NbAl$_{3}$ (niobium trialuminide) [I4/mmm]; RPBE on r2SCAN geometries; E$_{f}$: -0.42 eV/atom
bare Ta(110) substrate, ordered monolayer of the amine C8H19N (R-NH2 → RNH2*, R = octyl), coverage 3.72 molecules nm⁻², 2 per surface cell; optB88-vdW on rev-vdW-DF2 geometries (remark: this kind of calculation missed its lab check; such changes were mostly too negative; noisy by about 0.05 eV); overlayer-induced change in work function ΔW: -2.56 eV
H_O (one H on an O site) in amorphous Al-Sn-Zn oxide with Al:Sn:Zn = 1:2:4, averaged across sites; HSE06 hybrid DFT (remark: a learned potential made the glass; not checked against measurements; leaves out levels buried in the valence band, so may be too shallow; some of its traps are shallow in r2SCAN, and may ionise in a larger cell); E$_{d}$ − E$_{C}$ (filled KS defect level), q = -1: -1.02 eV
reaction Ni(CH2CHCH2)2* → Ni(CH2CHCH2)(CH2CCH2)* + H* on Ni-terminated δ-Ni2Si(100) (axes b < a < c) precovered with 7.6 H per nm², in-plane cell area 1.05 nm²; harmonic transition-state theory on r2SCAN+rVV10//rev-vdW-DF2 (remark: the same calculation in rev-vdW-DF2 missed its lab check on clean surfaces' barriers; the layer rearranges into a higher form than its reference, and a lower one may exist; the barrier may be too low, as DFT didn't follow the whole path; may be too fast, as any rise to the separated fragments isn't counted); log10 k$_{f}$(200 °C) in s⁻¹: 4.5; log10 k$_{f}$(300 °C) in s⁻¹: 6.0; log10 k$_{f}$(400 °C) in s⁻¹: 7.1; log10 of the reactive sticking probability at 300 °C, assuming no blocking by the layer: 0.0
parallel-stacked MgBr$_{2}$ on top of ZrSe$_{2}$, halfway from AbC AbC to AbC BcA stacking, site letters run upward, cations lowercase and anions uppercase, layers constrained to equal in-plane lattice constants; rev-vdW-DF2 (remark: not checked against measurements); potential step ΔV (upper minus lower vacuum): 124.5 mV
bond-breaking step that turns adsorbed CH$_{2}$NH$_{2}$ into adsorbed CH$_{2}$NH plus hydrogen adatom on Al/Ru-terminated RuAl(110); harmonic transition-state theory on RPBE//rev-vdW-DF2; log10 k$_{f}$(200 °C) in s⁻¹: 5.6; log10 k$_{f}$(300 °C) in s⁻¹: 7.0; log10 k$_{f}$(400 °C) in s⁻¹: 8.0; common logarithm of the rate constant of the back reaction in s⁻¹ per site, at 300 °C and unit coverages: 3.6
rhombohedral dibismuth tritelluride [R$\bar{3}$m], lithium substitutional on bismuth (LiBi), using elemental reference phases for the atomic chemical potentials; r2SCAN+rVV10 with HSE06 band edges (remark: not checked against measurements); defect formation enthalpy with the Fermi energy at midgap: -0.75 eV; favored charge state for the Fermi level at the gap center: -2 e
adsorbed titanium cluster of 2 atoms on clean monoclinic HfO$_{2}$($\bar{1}$11); r2SCAN+rVV10 (remark: this method missed its lab check; reactions weren't searched for, so a lower one may exist); energy of the surface-bond-breaking configuration relative to the lowest-energy intact configuration: -0.61 eV
rock salt AlN with In on 4.17% of the cation sites and La on 4.17% of the cation sites, stress-free, one quasi-random Al44In2La2N48 cell; HSE06 on r2SCAN+rVV10 geometries (remark: the same calculation in r2SCAN+rVV10 missed its lab check); energy above the wurtzite phase: 435.7 meV per formula unit
gas-phase dissociative electron attachment e⁻ + AlMe2(iPr-amd) → AlMe(iPr-amd) + CH3⁻, iPr-amd: N,N'-diisopropylacetamidinato; ωB97M-V//ωB97X-D3(BJ) (remark: not checked against measurements); thermodynamic threshold (T = 0 K): 3.76 eV
V_Ga near the interface of SiO$_{2}$ on polar Al$_{0.25}$Ga$_{0.75}$N surfaces, 5.8 Å into the Al0.25Ga0.75N from interface 1, the metal face, (0001), of Al0.25Ga0.75N against SiO2, at a site bonded to 4 N, Fermi level at the VBM of Al0.25Ga0.75N, against α-Ga; r2SCAN meta-GGA (remark: one site in one model; not checked against measurements); formation energy (q = -1): 7.92 eV
cubic yttrium sesquioxide [Ia$\bar{3}$], yttrium vacancy (VY), Y site with O coordination number 6 and average bond distance 2.28 Å, supercell moment 0 μB for charge -1, 1 μB for charge -2, metastable atomic arrangement for charge -1; HISS (remark: one charge is never the lowest (negative U); a lower electronic state was found; one charge would lose its carrier to a band); offset ΔQ of the potential energy curve minima for charge states -1 and -2: 2.62 amu^½ Å; largest single-atom relaxation between charge states -1 and -2: 0.16 Å
amorphous gallium zinc oxide with an atomic Ga:Zn ratio of 1:5, Zn atom (neighbours O at 1.94, 1.95 and 2.00 Å; nearest metal Zn at 2.51 Å; 2.19 Å from the defect) at an O vacancy holding one H (charge 0; as H on metal; the missing O was bonded to 5 Zn; nearest metals Zn at 2.0 Å, Zn at 2.2 Å, Zn at 2.2 Å, Zn at 2.4 Å and Zn at 2.5 Å); LAK on r2SCAN geometries (remark: a learned potential made the glass; it may ionize in a larger cell; this form is never the stable one in HSE06); integrated s spin density within the atom's PAW sphere: 0.051 electrons; p spin population ρ$_{p}$ inside the atom's PAW sphere: 0.046 electrons; d-projected spin population within the atomic PAW sphere: 0.015 electrons
polar o-ZrO$_{2}$ with 6.25% of the cations replaced by Sr and 3.12% of the O sites left vacant as compensation, lattice-matched to the polar phase's (001) plane under -2% biaxial strain, own minimum-energy orientation, cation disorder from a single Zr$_{30}$Sr$_{2}$O$_{62}$ SQS; r2SCAN+rVV10; cell volume per cation: 34.25 Å3; average biaxial film stress σ$_{f}$ (compressive negative): -1.4 GPa
amorphous indium gallium oxide with an atomic In:Ga ratio of 1:1, O atom (of a hydroxyl; neighbours Ga at 1.87 Å (which has 4 O), In at 2.16 Å (5 O); H at 0.996 Å; 1.0 Å from the defect) at interstitial H (charge +1; as a hydroxyl; nearest metals Ga at 2.3 Å, Ga at 2.5 Å, In at 2.7 Å, In at 2.8 Å and Ga at 3.3 Å); r2SCAN ΔSCF (remark: a learned potential made the glass; includes a lasting rearrangement of the glass; without the cell's charged background, about 0.2 eV higher per unit of positive charge); O 1s core-level binding energy shift relative to the O average in the defect-free film: 1.36 eV
the gas-phase protolysis MoOF4 + H2O2 → MoO(OOH)F3 + HF; PW6B95-D3(BJ)//ωB97X-D3(BJ) (remark: the same calculation in ωB97M-V missed its lab check on transition metals' reaction enthalpies); enthalpy change from reactants to products at 298 K: 4.9 kJ mol⁻¹
atomic Ag incorporated interstitially in silicon-rich a-SiN:H ([H] = 13 at.%), charge state +1, E$_{F}$ at midgap, averaged over the lowest-energy site of each cell; DD-PBE0 on r2SCAN geometries (remark: not checked against measurements; the glass is a bond-switching model); E$_{sol}$ (ref. free Ag atom): -0.63 eV
W [Im-3m], free-standing 1.12 nm thick (110) film, 5 atomic layers, with 7 F atoms/nm² adsorbed in an ordered layer on the top face; r2SCAN meta-GGA (remark: this method missed its lab check on elements' work functions); WF (avg. of top and bottom faces): 5.02 eV
interstitial B near the interface of HfO2/SiO2 on Si(001) (model 2), 0.0 Å into the amorphous SiO2 from interface 3, the second interface of SiO2 with HfO2, bonded to 2 O at charge +3, bonded to 2 Hf + 1 O at charge -1, Fermi level at the VBM of Si, against α-rhombohedral B; HSE06 hybrid DFT (remark: one site in one model; includes a wider rearrangement of the stack; not converged with the cell's size; its depth differs with its charge; not checked against measurements); formation energy (q = +3): 1.63 eV
decomposition of surface-bound Al(CH$_{3}$)$_{3}$Cl to surface-bound Al(CH$_{3}$)$_{3}$ and chlorine adatom on Ni(111); rev-vdW-DF2 (remark: further bonds break past the saddle); aluminum-chlorine distance in the activated complex (bond being broken): 3.56 Å; absolute value of the transition-state imaginary frequency, frozen slab: 65 cm-1; net charge on the adsorbate at the saddle point (Bader partitioning): 0.05 e; ZPE correction to E$_{a}$,fwd: -0.01 eV
entrance-channel complex of gas-phase protonolysis, MoO$_{2}$F$_{2}$ + CH$_{3}$CH(CH$_{3}$)OH → MoO$_{2}$(CH$_{3}$CH(CH$_{3}$)O)F + HF, multiplicity = 1; ωB97X-D3(BJ); H–F separation for the bond created by the reaction: 2.17 Å; Mayer bond order (MBO) of the H–F bond created during the reaction: 0.00
amorphous indium zinc oxide with an atomic In:Zn ratio of 1:5, O atom (bonded to 4 Zn; 3.76 Å from the defect) at an O vacancy holding two H (charge +2; as one H on metal and a hydroxyl; the missing O was bonded to 4 Zn; nearest metals Zn at 1.9 Å, Zn at 2.0 Å, Zn at 2.2 Å, Zn at 2.4 Å and Zn at 2.7 Å); LAK on r2SCAN geometries (remark: such values missed their lab check; a learned potential made the glass); ¹⁷O quadrupolar coupling constant C_Q: -2.32 MHz
the gas-phase dissociative electron attachment e⁻ + CoFCl(tmeda) → CoF(tmeda)⁻ (as loosely held pieces) + Cl, tmeda: tetramethylethylenediamine; B2GP-PLYP-D3(BJ)//ωB97X-D3(BJ) (remark: not checked against measurements); thermodynamic threshold (T = 0 K): 4.93 eV
pristine monoclinic ZrO$_{2}$(001), etch step CH3Cl(g) → CH3 (on 1 O) + Cl (on 2 Zr) (CH3Cl breaking its C-Cl bond), surface area of 1.07 nm² per cell; ωB97M-V//r2SCAN+rVV10 (remark: not checked against measurements; the surface is metastable, as it has a lower form); activation energy from the adsorbed state: 1.98 eV; ΔE$_{TS}$ (relative to the separated reactants): 1.10 eV; barrier height for the reverse reaction: 3.18 eV